Relaxed structures from a DFT study of these cases:
- interstitial Cl in Al6Re (Cmcm)
- off-center Cl on Al's site in Al6Re (Cmcm)
- off-center Cl on Re's site in Al6Re (Cmcm)
- the rearranged defect that replaces one Al with Cl in Al6Re (Cmcm)

They can include metastable forms and reference structures, such as a clean host or a free molecule. Learned potentials proposed many of the starting structures, and made any amorphous part.

A periodic cell (Al191ClRe32), relaxed in r2SCAN:
224
Lattice="0 13.1501 -8.9985 0 13.1501 8.9985 15.1758 0 8.9985" pbc="T T T"
Al 1.355 14.514 -6.749
Al 1.337 9.903 -4.501
Al 2.433 13.153 -4.471
Al 5.117 13.303 -4.463
Al 1.33 16.446 -4.492
Al 0.026 7.439 -3.597
Al 3.776 10.746 -3.574
Al 0.006 14.034 -3.582
Al 7.616 14.019 -3.599
Al 3.802 17.372 -3.637
Al 0 20.601 -3.592
Al 5.197 8.515 -2.26
Re 0.003 9.584 -2.259
Al 6.222 11.775 -2.275
Al 2.42 15.073 -2.256
Al 1.366 18.366 -2.302
Al 1.366 5.216 -2.197
Al 2.411 8.513 -2.237
Al 1.366 11.79 -2.228
Al 8.96 11.775 -2.223
Re 3.805 12.878 -2.239
Al 5.176 15.082 -2.23
Re 0.002 16.163 -2.241
Re 7.594 16.159 -2.247
Re 3.8 19.48 -2.201
Re 0.003 22.734 -2.241
Al 3.795 17.259 -0.965
Al 0 7.451 -0.907
Al 3.797 10.727 -0.906
Al 0.003 14.03 -0.892
Al 7.581 14.023 -0.904
Al 0.026 20.589 -0.902
Al 1.33 3.296 -0.007
Al 2.465 6.605 -0.011
Al 5.126 6.613 -0.011
Al 1.335 9.857 0
Al 6.261 9.854 -0.001
Al 8.923 9.867 0.002
Al 5.131 13.134 0.003
Al 2.469 13.152 0.003
Al 10.04 13.154 -0.002
Al 12.686 13.187 -0.019
Al 8.928 16.42 0
Al 1.334 16.467 0
Al 6.267 16.486 -0.003
Al 2.42 19.511 0.032
Al 5.187 19.493 0.029
Al 1.337 23.053 0.001
Al 3.822 21.756 0.421
Al 3.755 2.432 0.911
Al 0.015 5.7 0.898
Al 7.565 5.682 0.898
Al 3.799 8.993 0.911
Al 11.374 8.982 0.905
Al 0.001 12.282 0.908
Al 7.588 12.276 0.904
Al 15.055 12.288 0.878
Al 3.804 15.561 0.904
Al 11.383 15.571 0.906
Al 7.649 18.852 0.918
Re 3.756 0.304 2.25
Re 7.574 3.55 2.25
Re 0.008 3.568 2.25
Al 2.416 4.672 2.25
Al 5.161 4.651 2.25
Re 11.371 6.847 2.25
Re 3.797 6.853 2.25
Al 1.374 7.94 2.25
Al 6.224 7.936 2.25
Al 8.954 7.931 2.25
Re 0.01 10.144 2.25
Re 7.589 10.139 2.25
Re 15.148 10.148 2.25
Al 2.424 11.232 2.25
Al 5.171 11.225 2.25
Al 9.999 11.234 2.25
Al 12.716 11.21 2.25
Re 3.8 13.423 2.25
Re 11.378 13.43 2.25
Al 1.378 14.522 2.25
Al 6.218 14.522 2.25
Al 8.959 14.505 2.25
Al 13.791 14.534 2.25
Re 7.611 16.706 2.25
Al 2.426 17.767 2.25
Al 5.176 17.766 2.25
Al 10.035 17.797 2.25
Al 12.77 17.801 2.25
Re 3.802 19.986 2.25
Al 8.981 21.073 2.25
Al 1.456 21.159 2.25
Al 6.158 21.157 2.25
Cl 4.272 24.132 2.25
Al 2.093 24.64 2.25
Al 3.755 2.432 3.588
Al 0.015 5.7 3.601
Al 7.565 5.682 3.601
Al 3.799 8.993 3.588
Al 11.374 8.982 3.594
Al 0.001 12.282 3.591
Al 7.588 12.276 3.596
Al 15.055 12.288 3.621
Al 3.804 15.561 3.595
Al 11.383 15.571 3.593
Al 7.649 18.852 3.581
Al 3.822 21.756 4.078
Al 6.24 3.239 4.497
Al 8.912 3.298 4.499
Al 10.046 6.55 4.496
Al 2.465 6.605 4.511
Al 5.126 6.613 4.51
Al 12.709 6.592 4.501
Al 13.838 9.821 4.499
Al 1.335 9.857 4.499
Al 6.261 9.854 4.5
Al 8.923 9.867 4.497
Al 5.131 13.134 4.496
Al 2.469 13.152 4.497
Al 10.04 13.154 4.502
Al 12.686 13.187 4.518
Al 8.928 16.42 4.499
Al 13.844 16.44 4.506
Al 1.334 16.467 4.499
Al 6.267 16.486 4.502
Al 2.42 19.511 4.467
Al 5.187 19.493 4.47
Al 10.071 19.74 4.507
Al 12.728 19.71 4.503
Al 6.291 23.013 4.472
Al 8.945 22.982 4.506
Al 11.381 4.156 5.399
Al 7.602 7.446 5.394
Al 3.797 10.727 5.405
Al 11.388 10.737 5.394
Al 0.003 14.03 5.391
Al 7.581 14.023 5.404
Al 11.386 17.306 5.408
Al 7.584 20.579 5.413
Al 11.389 23.867 5.414
Al 3.795 17.259 5.464
Al 10.011 1.924 6.741
Al 12.752 1.921 6.739
Al 6.23 5.207 6.677
Al 13.804 5.21 6.733
Re 11.39 6.289 6.744
Al 2.411 8.513 6.736
Al 10.019 8.487 6.739
Re 7.602 9.574 6.747
Al 1.366 11.79 6.728
Al 8.96 11.775 6.722
Al 13.798 11.785 6.742
Re 3.805 12.878 6.738
Al 5.176 15.082 6.729
Re 0.002 16.163 6.741
Re 7.594 16.159 6.746
Al 8.968 18.357 6.74
Re 3.8 19.48 6.7
Al 12.76 21.64 6.74
Re 11.373 26.018 6.74
Al 8.968 5.207 6.758
Al 5.197 8.515 6.76
Al 12.76 8.49 6.758
Al 6.222 11.775 6.774
Re 11.373 12.868 6.758
Al 2.42 15.073 6.755
Al 10.011 15.074 6.757
Al 12.752 15.071 6.759
Al 6.23 18.357 6.82
Al 13.804 18.361 6.765
Re 11.39 19.439 6.754
Al 10.019 21.637 6.759
Re 7.602 22.724 6.751
Al 11.386 4.156 8.09
Al 7.584 7.429 8.085
Al 3.776 10.746 8.074
Al 11.389 10.717 8.084
Al 0.006 14.034 8.081
Al 7.616 14.019 8.098
Al 11.381 17.306 8.099
Al 3.802 17.372 8.136
Al 7.602 20.596 8.104
Al 11.388 23.887 8.104
Al 13.844 3.29 8.992
Al 10.071 6.59 8.99
Al 12.728 6.56 8.995
Al 8.945 9.832 8.992
Al 6.291 9.863 9.026
Al 13.853 9.871 8.994
Al 10.044 13.135 9.015
Al 12.713 13.143 9
Al 2.433 13.153 8.97
Al 5.117 13.303 8.962
Al 6.24 16.389 9
Al 8.912 16.448 8.998
Al 13.842 16.432 9.004
Al 10.046 19.7 9.002
Al 12.709 19.742 8.997
Al 13.838 22.971 8.999
Al 11.408 8.987 9.905
Al 7.491 12.245 9.922
Al 11.373 15.562 9.903
Al 15.132 18.853 9.914
Re 11.408 6.847 11.248
Al 13.818 7.94 11.248
Re 7.683 10.098 11.248
Al 10.015 11.225 11.248
Al 12.753 11.221 11.248
Re 11.384 13.427 11.248
Al 6.207 14.49 11.248
Al 8.951 14.499 11.248
Al 13.805 14.511 11.248
Re 15.165 16.709 11.248
Al 9.996 17.797 11.248
Al 12.733 17.792 11.248
Al 13.822 21.071 11.248
Al 11.408 8.987 12.592
Al 7.491 12.245 12.574
Al 11.373 15.562 12.593
Al 15.132 18.853 12.582
Al 13.853 9.871 13.502
Al 10.044 13.135 13.481
Al 12.713 13.143 13.496
Al 13.842 16.432 13.492
Al 13.798 11.785 15.754

A periodic cell (Al192ClRe31), relaxed in r2SCAN:
224
Lattice="0 13.1501 -8.9985 0 13.1501 8.9985 15.1758 0 8.9985" pbc="T T T"
Al 0.068 12.325 -8.061
Al 1.366 14.582 -6.768
Re 0.024 10.153 -6.747
Cl 3.794 12.425 -5.976
Al 0.127 12.346 -5.421
Al 1.351 9.827 -4.499
Al 1.347 16.409 -4.5
Al 2.351 13.546 -4.224
Al 5.237 13.546 -4.224
Al 0 20.63 -3.652
Al 0.006 7.468 -3.61
Al 3.794 17.322 -3.578
Al 3.794 10.694 -3.507
Al 7.79 13.955 -3.44
Al 1.375 5.209 -2.258
Re 0.011 16.158 -2.252
Re 7.577 16.158 -2.252
Al 1.373 18.369 -2.273
Al 2.424 8.495 -2.214
Al 5.164 8.495 -2.214
Re 0.001 9.582 -2.239
Al 1.375 11.779 -2.222
Al 6.213 11.779 -2.222
Al 8.962 11.755 -2.152
Re 3.794 12.901 -2.207
Re 3.794 19.462 -2.244
Al 2.439 15.143 -2
Al 5.149 15.143 -2
Al 0.001 7.431 -0.921
Al 3.794 10.747 -0.858
Al -0.001 14.101 -0.774
Al 7.589 14.101 -0.774
Al 3.794 17.368 -0.849
Al 1.265 22.777 -0.062
Al 1.342 3.255 0
Al 2.46 6.581 0.004
Al 5.128 6.581 0.004
Al 1.333 9.836 0.014
Al 6.254 9.836 0.014
Al 8.926 9.815 0.014
Al 2.454 13.129 0.041
Al 5.134 13.129 0.041
Al 12.716 13.118 0.001
Al 10.053 13.169 0.002
Al 1.32 16.537 0.027
Al 6.268 16.537 0.027
Al 8.93 16.492 -0.004
Al 2.432 19.696 0
Al 5.156 19.696 0
Al 3.794 21.988 0.748
Al 3.794 2.286 0.926
Al 7.603 5.718 0.911
Al 3.794 8.966 0.917
Al 11.401 8.984 0.899
Al 7.606 12.227 0.873
Al 3.794 15.534 0.888
Al 11.386 15.568 0.901
Al 7.604 18.899 0.958
Al 2.368 24.169 1.798
Al 5.22 24.169 1.798
Re 7.604 3.578 2.245
Al 2.384 4.666 2.244
Al 5.204 4.666 2.244
Al 10.022 11.215 2.231
Al 12.78 11.25 2.245
Re 11.369 13.43 2.242
Al 8.955 14.515 2.229
Al 13.789 14.519 2.25
Al 12.744 17.809 2.245
Re 3.794 6.829 2.258
Re 11.392 6.855 2.252
Al 1.369 7.929 2.268
Al 6.219 7.929 2.268
Al 8.966 7.934 2.264
Re -0.001 10.13 2.256
Re 7.589 10.13 2.256
Al 2.423 11.213 2.254
Al 5.165 11.213 2.254
Re 3.794 13.417 2.268
Al 1.369 14.51 2.263
Al 6.219 14.51 2.263
Re 7.592 16.72 2.25
Al 2.43 17.796 2.276
Al 5.158 17.796 2.276
Al 10.015 17.799 2.269
Re 3.794 19.985 2.258
Al 1.374 21.07 2.291
Al 6.214 21.07 2.291
Al 8.959 21.109 2.261
Al 3.794 22.169 3.533
Al 3.794 2.437 3.551
Al 7.602 5.692 3.605
Al 3.794 8.987 3.616
Al 11.402 8.998 3.59
Al 7.596 12.276 3.573
Al 3.794 15.547 3.62
Al 11.385 15.557 3.596
Al 0.002 18.832 3.637
Al 7.586 18.832 3.637
Al 6.241 3.258 4.499
Al 8.915 3.277 4.496
Al 2.462 6.573 4.501
Al 5.125 6.573 4.501
Al 10.061 6.583 4.497
Al 12.722 6.58 4.5
Al 1.336 9.883 4.502
Al 6.252 9.883 4.502
Al 8.934 9.872 4.493
Al 13.862 9.909 4.508
Al 2.464 13.106 4.504
Al 5.124 13.106 4.504
Al 12.706 13.09 4.462
Al 10.05 13.154 4.493
Al 8.925 16.432 4.5
Al 13.849 16.428 4.496
Al 1.331 16.451 4.496
Al 6.257 16.451 4.496
Al 2.466 19.74 4.512
Al 5.122 19.74 4.512
Al 10.042 19.73 4.5
Al 12.703 19.734 4.497
Al 6.237 22.977 4.5
Al 8.902 23.059 4.508
Al 7.588 7.479 5.347
Al 11.38 4.165 5.391
Al 11.39 10.727 5.415
Al 0.004 14.032 5.361
Al 7.583 14.032 5.361
Al 3.794 17.325 5.408
Al 11.383 17.315 5.391
Al 7.582 20.618 5.389
Al 11.374 23.877 5.415
Al 3.794 10.684 5.523
Al 14.973 13.955 5.559
Al 12.756 1.916 6.737
Al 6.215 5.219 6.726
Al 8.97 5.191 6.712
Al 13.809 5.21 6.741
Re 11.387 6.297 6.745
Al 2.426 8.496 6.696
Al 5.162 8.496 6.696
Al 12.76 8.496 6.732
Re 7.605 9.573 6.745
Al 1.369 11.772 6.742
Al 6.219 11.772 6.742
Al 8.973 11.781 6.716
Re 11.404 12.875 6.74
Al 2.422 15.09 6.681
Al 5.166 15.09 6.681
Al 10.008 15.066 6.737
Re 0.002 16.155 6.745
Re 7.586 16.155 6.745
Al 13.794 18.341 6.712
Al 6.213 18.359 6.74
Al 8.955 18.36 6.741
Re 11.377 19.447 6.745
Al 10.004 21.646 6.732
Re 15.159 22.723 6.745
Re 11.36 26.025 6.74
Al 10.036 1.963 6.79
Al 10.024 8.5 6.76
Al 13.801 11.755 6.847
Re 3.794 12.885 6.756
Al 12.727 15.113 6.79
Re 3.794 19.445 6.763
Al 12.74 21.65 6.76
Re 7.587 22.732 6.76
Al 7.635 7.371 8.019
Al 7.639 13.986 8.026
Al 15.129 20.521 8.019
Al 11.402 4.167 8.093
Al 11.39 10.746 8.106
Al 3.794 17.306 8.142
Al 11.361 17.317 8.093
Al 7.587 20.581 8.077
Al 11.374 23.896 8.106
Al 3.794 10.938 8.347
Al 6.323 9.627 8.936
Al 13.851 3.289 8.99
Al 10.055 6.545 9
Al 12.715 6.596 8.998
Al 13.837 9.815 9.012
Al 8.93 9.925 8.996
Al 10.048 13.118 9
Al 12.71 13.169 9
Al 2.4 13.251 8.962
Al 5.188 13.251 8.962
Al 6.246 16.406 8.999
Al 8.913 16.439 8.99
Al 13.833 16.492 8.995
Al 10.048 19.746 8.998
Al 12.708 19.695 9
Al 13.834 23.075 8.996
Al 15.161 5.718 9.909
Al 11.363 8.984 9.898
Al 15.158 12.227 9.872
Al 7.52 12.325 9.936
Al 11.378 15.568 9.899
Al 15.16 18.899 9.956
Re 15.16 3.578 11.244
Re 7.564 10.153 11.25
Al 12.742 11.215 11.23
Al 9.984 11.25 11.244
Re 11.395 13.43 11.241
Al 8.975 14.519 11.248
Al 13.809 14.515 11.227
Al 6.222 14.582 11.229
Re 15.172 16.72 11.249
Al 10.019 17.809 11.243
Re 11.372 6.855 11.251
Al 13.798 7.934 11.262
Al 12.749 17.799 11.267
Al 13.805 21.109 11.26
Al 15.162 5.692 12.604
Al 11.361 8.998 12.589
Al 7.461 12.346 12.576
Al 15.167 12.276 12.571
Al 11.378 15.557 12.595
Al 13.83 9.872 13.492
Al 10.057 13.09 13.461
Al 12.714 13.154 13.491
Al 13.838 16.432 13.499
Al 13.791 11.781 15.714
Al 15.125 13.986 17.025

A periodic cell (Al191ClRe32), relaxed in r2SCAN:
224
Lattice="0 13.1501 -8.9985 0 13.1501 8.9985 15.1758 0 8.9985" pbc="T T T"
Re 0.086 10.13 -6.734
Al 1.373 14.536 -6.729
Al 0.019 12.313 -5.45
Al 1.234 9.877 -4.487
Al 2.489 13.149 -4.481
Al 5.099 13.149 -4.481
Al 1.327 16.454 -4.496
Cl 3.794 9.913 -4.291
Al 3.794 17.42 -3.671
Al 0.017 7.424 -3.581
Al 7.594 14.026 -3.606
Al 1.373 5.21 -2.275
Re 0.04 9.581 -2.269
Al 1.441 11.778 -2.288
Al 6.147 11.778 -2.288
Al 2.413 15.075 -2.254
Al 5.175 15.075 -2.254
Re 7.589 16.162 -2.253
Al 1.352 18.369 -2.336
Al 8.929 11.792 -2.239
Re 3.794 12.933 -2.228
Re 3.794 19.498 -2.189
Al 2.407 8.435 -2.043
Al 5.181 8.435 -2.043
Al 3.794 10.691 -1.059
Al 3.794 17.204 -1.029
Al -0.001 7.46 -0.875
Al 0.029 14.015 -0.921
Al 7.559 14.015 -0.921
Al 0.039 20.568 -0.918
Al 1.34 3.313 -0.003
Al 2.461 6.51 0.023
Al 5.126 6.51 0.023
Al 1.339 9.921 0.013
Al 6.249 9.921 0.013
Al 8.916 9.874 -0.007
Al 2.474 13.119 0.002
Al 5.114 13.119 0.002
Al 12.71 13.15 -0.001
Al 10.046 13.166 -0.005
Al 8.924 16.389 0.002
Al 1.33 16.504 -0.002
Al 6.258 16.504 -0.002
Al 2.376 19.312 0.029
Al 5.212 19.312 0.029
Al 3.794 21.483 -0.023
Al 1.367 22.967 -0.036
Al 15.16 12.244 0.848
Al 0.002 5.696 0.907
Al 7.586 5.696 0.907
Al 3.794 8.994 0.86
Al 11.382 8.99 0.905
Al 7.597 12.301 0.918
Al 3.794 15.569 0.924
Al 11.392 15.565 0.912
Al 7.69 18.829 0.916
Al 3.794 2.501 0.956
Al 2.41 24.518 2.002
Al 5.178 24.518 2.002
Re 3.794 19.931 2.148
Al 1.373 21 2.134
Al 6.215 21 2.134
Re 3.794 0.345 2.246
Al 1.376 7.955 2.231
Al 6.212 7.955 2.231
Re 7.595 10.146 2.245
Al 2.429 11.224 2.245
Al 5.159 11.224 2.245
Al 10.019 11.231 2.24
Al 12.777 11.218 2.227
Re 11.393 13.423 2.248
Al 1.381 14.517 2.227
Al 6.207 14.517 2.227
Al 13.81 14.514 2.248
Al 12.758 17.804 2.249
Re 7.59 3.57 2.255
Al 2.418 4.671 2.281
Al 5.17 4.671 2.281
Re 3.794 6.871 2.27
Re 11.38 6.855 2.25
Al 8.957 7.941 2.252
Re 3.794 13.417 2.252
Al 8.97 14.507 2.26
Re 7.611 16.697 2.259
Al 2.42 17.733 2.326
Al 5.168 17.733 2.326
Al 10.031 17.787 2.262
Al 8.953 21.104 2.271
Al 3.794 22.314 2.579
Al 3.794 2.42 3.647
Al 0.004 5.704 3.599
Al 7.584 5.704 3.599
Al 3.794 9.032 3.584
Al 11.38 8.993 3.593
Al 7.595 12.288 3.59
Al 3.794 15.515 3.626
Al 11.393 15.553 3.604
Al 0.001 18.835 3.604
Al 7.587 18.835 3.604
Al 2.487 19.728 4.447
Al 5.101 19.728 4.447
Al 6.261 3.304 4.502
Al 8.922 3.297 4.502
Al 2.458 6.629 4.507
Al 5.13 6.629 4.507
Al 10.058 6.56 4.501
Al 12.721 6.58 4.499
Al 1.322 9.906 4.491
Al 6.266 9.906 4.491
Al 8.929 9.879 4.497
Al 13.814 9.875 4.495
Al 2.459 13.108 4.495
Al 5.129 13.108 4.495
Al 10.06 13.147 4.502
Al 12.724 13.119 4.494
Al 1.316 16.415 4.497
Al 6.272 16.415 4.497
Al 8.93 16.419 4.503
Al 13.841 16.447 4.502
Al 10.043 19.73 4.499
Al 12.706 19.71 4.501
Al 6.354 23.027 4.511
Al 8.95 23.025 4.495
Al 3.794 17.332 5.349
Al 11.386 4.153 5.407
Al 7.609 7.463 5.388
Al 11.384 10.727 5.421
Al -0.001 14.006 5.421
Al 7.588 14.006 5.421
Al 15.17 14.026 5.393
Al 11.378 17.303 5.407
Al 7.571 20.574 5.418
Al 15.154 20.613 5.388
Al 11.38 23.877 5.421
Al 3.794 10.717 5.477
Al 2.388 8.538 6.641
Al 5.2 8.538 6.641
Al 10.006 1.917 6.733
Al 6.236 5.219 6.663
Al 13.809 5.206 6.75
Re 11.394 6.294 6.749
Al 10.018 8.489 6.749
Re 7.606 9.583 6.75
Re 3.794 12.885 6.743
Re 11.387 12.868 6.75
Al 2.423 15.079 6.707
Al 5.165 15.079 6.707
Al 12.758 15.067 6.733
Re 0.003 16.161 6.743
Re 7.585 16.161 6.743
Re 15.174 16.162 6.746
Al 6.215 18.36 6.724
Al 8.954 18.356 6.75
Re 3.794 19.445 6.722
Re 11.369 19.444 6.749
Al 12.746 21.64 6.749
Re 7.548 22.731 6.73
Re 15.157 22.733 6.75
Re 11.377 26.018 6.75
Al 12.749 1.921 6.751
Al 8.973 5.205 6.772
Al 12.766 8.496 6.755
Al 1.381 11.775 6.784
Al 6.207 11.775 6.784
Al 8.962 11.79 6.763
Al 13.834 11.792 6.759
Al 10.014 15.071 6.751
Al 13.79 18.355 6.772
Al 9.998 21.646 6.755
Al 3.794 17.288 8.037
Al 11.379 4.157 8.099
Al 7.549 7.418 8.08
Al 11.381 10.743 8.106
Al 7.595 14.045 8.103
Al 11.384 17.307 8.099
Al 7.589 20.61 8.123
Al 11.383 23.894 8.106
Al 3.794 10.85 8.304
Al 13.848 3.292 8.997
Al 10.06 6.61 8.99
Al 12.718 6.567 9
Al 6.221 9.817 8.962
Al 8.907 9.824 9.009
Al 13.848 9.874 8.992
Al 10.054 13.15 8.998
Al 12.718 13.166 8.994
Al 2.457 13.265 8.965
Al 5.131 13.265 8.965
Al 8.916 16.443 8.997
Al 13.839 16.389 9.001
Al 6.248 16.463 8.995
Al 10.045 19.717 9
Al 12.703 19.76 8.99
Al 13.857 22.974 9.009
Al 7.604 12.244 9.846
Al 11.382 8.99 9.904
Al 15.167 12.301 9.916
Al 11.371 15.565 9.911
Al 15.074 18.829 9.915
Re 11.384 6.855 11.249
Re 15.168 10.146 11.244
Al 9.987 11.218 11.226
Al 12.745 11.231 11.239
Re 11.37 13.423 11.246
Al 8.954 14.514 11.246
Al 10.006 17.804 11.248
Re 15.174 3.57 11.254
Al 13.806 7.941 11.25
Re 7.502 10.13 11.263
Al 6.215 14.536 11.268
Al 13.794 14.507 11.259
Re 15.153 16.697 11.258
Al 12.733 17.787 11.26
Al 13.811 21.104 11.27
Al 7.569 12.313 12.547
Al 11.384 8.993 12.592
Al 15.169 12.288 12.588
Al 11.371 15.553 12.602
Al 13.835 9.879 13.495
Al 10.039 13.119 13.492
Al 12.704 13.147 13.5
Al 13.833 16.419 13.501
Al 13.802 11.79 15.761
Al 15.169 14.045 17.102

A periodic cell (Al191ClRe32), relaxed in r2SCAN:
224
Lattice="0 13.1501 -8.9985 0 13.1501 8.9985 15.1758 0 8.9985" pbc="T T T"
Al 0.005 12.293 -8.084
Al 1.377 14.502 -6.724
Al 0 12.255 -5.392
Al 1.33 9.8 -4.516
Al 2.471 13.074 -4.47
Al 5.117 13.074 -4.47
Al 1.326 16.453 -4.501
Al 7.59 14.048 -3.637
Al 3.794 17.332 -3.634
Al -0.001 20.57 -3.569
Cl 3.794 10.333 -2.547
Al 1.368 5.237 -2.277
Al 8.999 11.779 -2.275
Al 2.433 15.057 -2.348
Al 5.155 15.057 -2.348
Re 7.597 16.162 -2.259
Re 3.794 19.437 -2.251
Re 0.006 22.731 -2.251
Al 2.273 8.414 -2.207
Al 5.315 8.414 -2.207
Al 1.295 11.831 -2.186
Al 6.293 11.831 -2.186
Re 3.794 12.79 -2.164
Al 1.379 18.349 -2.231
Al 7.676 14.014 -0.941
Al 3.794 17.268 -0.942
Al 0.009 20.609 -0.881
Al 1.343 3.293 0.001
Al 2.452 6.532 0.011
Al 5.136 6.532 0.011
Al 1.335 9.868 0.019
Al 6.253 9.868 0.019
Al 8.927 9.915 0.001
Al 3.794 11.316 0.021
Al 10.066 13.118 0.01
Al 12.726 13.173 -0.003
Al 2.388 13.489 -0.046
Al 5.2 13.489 -0.046
Al 1.342 16.369 -0.005
Al 6.246 16.369 -0.005
Al 8.913 16.458 -0.003
Al 2.473 19.716 -0.004
Al 5.115 19.716 -0.004
Al 1.333 23.038 0
Al 3.794 8.884 0.761
Al 3.794 2.427 0.936
Al -0.001 5.687 0.892
Al 7.589 5.687 0.892
Al 11.378 8.993 0.899
Al 0.022 12.319 0.939
Al 7.566 12.319 0.939
Al 11.379 15.565 0.896
Al 0.013 18.842 0.893
Al 7.574 18.842 0.893
Al 3.794 22.153 0.924
Al 3.794 15.664 1.028
Re 11.381 6.854 2.245
Al 1.374 7.949 2.217
Al 6.214 7.949 2.217
Al 8.962 7.94 2.233
Re 15.149 10.141 2.233
Al 12.75 11.235 2.244
Re 3.794 13.38 2.183
Al 8.966 14.524 2.241
Al 12.753 17.805 2.242
Re 3.794 20.003 2.231
Al 1.38 21.108 2.215
Al 6.208 21.108 2.215
Al 8.958 21.08 2.234
Re 3.794 0.256 2.261
Re 0.004 3.564 2.255
Re 7.584 3.564 2.255
Al 2.427 4.639 2.266
Al 5.161 4.639 2.266
Re 3.794 6.834 2.252
Re 7.602 10.148 2.252
Al 10.015 11.238 2.263
Re 11.387 13.438 2.251
Al 1.36 14.513 2.332
Al 6.228 14.513 2.332
Al 13.808 14.517 2.252
Re 0.008 16.72 2.252
Re 7.58 16.72 2.252
Al 2.418 17.82 2.279
Al 5.17 17.82 2.279
Al 10.004 17.81 2.25
Al 2.419 24.35 2.279
Al 5.169 24.35 2.279
Al 2.385 11.193 2.376
Al 5.203 11.193 2.376
Al 3.794 8.987 3.549
Al 0.003 5.723 3.573
Al 7.585 5.723 3.573
Al 11.386 8.992 3.587
Al 7.606 12.262 3.626
Al 11.38 15.579 3.588
Al 0.014 18.873 3.582
Al 7.574 18.873 3.582
Al 3.794 22.228 3.649
Al 3.794 2.351 3.653
Al 3.794 15.471 3.69
Al 6.262 3.303 4.497
Al 8.924 3.306 4.498
Al 2.459 6.601 4.501
Al 5.129 6.601 4.501
Al 10.045 6.581 4.496
Al 12.705 6.565 4.492
Al 1.324 9.813 4.506
Al 6.264 9.813 4.506
Al 8.921 9.83 4.498
Al 13.841 9.866 4.491
Al 2.458 13.122 4.494
Al 5.129 13.122 4.494
Al 10.049 13.181 4.498
Al 12.707 13.154 4.496
Al 1.337 16.44 4.502
Al 6.251 16.44 4.502
Al 8.916 16.449 4.498
Al 13.84 16.456 4.498
Al 10.059 19.715 4.492
Al 12.718 19.731 4.496
Al 2.462 19.853 4.485
Al 5.126 19.853 4.485
Al 6.258 22.95 4.482
Al 8.922 23.016 4.491
Al 3.794 17.42 5.301
Al 11.386 4.161 5.404
Al 7.589 7.42 5.43
Al 15.114 7.436 5.423
Al 3.794 10.731 5.374
Al 11.368 10.738 5.393
Al 0.009 14.042 5.395
Al 7.579 14.042 5.395
Al 15.174 14.048 5.362
Al 11.377 17.311 5.404
Al 7.65 20.586 5.423
Al 11.396 23.888 5.393
Al 10.026 1.931 6.736
Al 12.765 1.929 6.749
Re 11.378 6.296 6.747
Re 7.582 9.581 6.747
Al 1.374 11.785 6.748
Al 6.214 11.785 6.748
Al 8.949 11.789 6.738
Al 13.764 11.779 6.723
Re 3.794 12.872 6.736
Re 11.366 12.876 6.745
Al 2.428 15.082 6.731
Al 5.16 15.082 6.731
Al 9.998 15.08 6.749
Al 12.737 15.081 6.736
Re 0.01 16.169 6.749
Re 7.578 16.169 6.749
Re 15.167 16.162 6.74
Al 6.22 18.387 6.722
Re 11.386 19.446 6.747
Re 11.398 26.026 6.745
Al 6.209 5.199 6.768
Al 8.959 5.211 6.754
Al 13.798 5.207 6.758
Al 2.428 8.491 6.751
Al 5.16 8.491 6.751
Al 10.002 8.491 6.755
Al 12.732 8.509 6.758
Re 15.152 9.592 6.754
Al 8.966 18.357 6.758
Al 13.805 18.361 6.754
Re 3.794 19.507 6.752
Al 12.762 21.641 6.755
Al 10.032 21.659 6.758
Re 7.612 22.742 6.754
Al 3.794 17.289 8.033
Al 11.385 4.162 8.094
Al 7.579 7.459 8.118
Al 15.125 7.473 8.135
Al 3.794 10.726 8.075
Al 11.367 10.733 8.086
Al 0.016 14.025 8.088
Al 7.572 14.025 8.088
Al 15.088 14.014 8.058
Al 11.379 17.312 8.094
Al 7.639 20.623 8.135
Al 11.397 23.883 8.086
Al 13.849 3.275 9.002
Al 10.043 6.572 8.997
Al 12.7 6.563 9
Al 6.255 9.888 8.999
Al 8.92 9.865 8.993
Al 13.837 9.915 9
Al 2.468 13.149 9.004
Al 5.12 13.149 9.004
Al 12.697 13.118 9.009
Al 10.038 13.173 8.996
Al 6.244 16.444 8.999
Al 8.914 16.425 9.002
Al 13.85 16.458 8.995
Al 10.064 19.713 9
Al 12.721 19.722 8.997
Al 13.844 23.015 8.993
Al 11.386 8.993 9.897
Al 7.582 12.293 9.913
Al 11.385 15.565 9.895
Re 11.382 6.854 11.243
Al 13.801 7.94 11.231
Re 7.615 10.141 11.231
Al 10.014 11.235 11.242
Re 11.376 13.438 11.25
Al 13.797 14.524 11.239
Al 10.01 17.805 11.241
Al 12.76 17.81 11.249
Al 13.805 21.08 11.233
Re 15.162 10.148 11.251
Al 12.749 11.238 11.262
Al 6.211 14.502 11.273
Al 8.956 14.517 11.25
Al 11.377 8.992 12.586
Al 7.588 12.255 12.605
Al 15.157 12.262 12.625
Al 11.384 15.579 12.586
Al 13.843 9.83 13.497
Al 10.057 13.154 13.494
Al 12.714 13.181 13.497
Al 13.847 16.449 13.497
Al 13.815 11.789 15.736
